DFT results

a single Cu adatom on Cu(111) with Mo in a quarter of its top layer by PBEsol (remark: the added element's arrangement is assumed) → distance to the closest Cu atom at the energetically most favorable site 2.34 Å, Δz from the clean surface's topmost atom, at the most stable binding site 1.56 Å, Bader charge in the ground-state adsorption site 0.00 e, Hirshfeld spin moment (absolute value) of the adsorbed atom at its global-minimum adsorption site 0.04 μ_B